DFT results

reduced-density amorphous InGaZnO₄ (ρ = 4.75 g cm⁻³), O atom (bonded to 2 Ga and 1 Zn; 2.86 Å from the defect) at an O vacancy holding one H (charge -1; as H on metal; the missing O was bonded to 2 Ga and 1 Zn; nearest metals Zn at 1.7 Å, Ga at 1.7 Å, Ga at 2.9 Å, Ga at 3.5 Å and In at 3.8 Å); r²SCAN (remark: such values missed their lab check; a learned potential made the glass; metals trap two of the electrons, and in HSE06 such forms are almost never as stable as charge +1); C_Q (e²qQ/h) of ¹⁷O 4.67 MHz; η_Q 0.57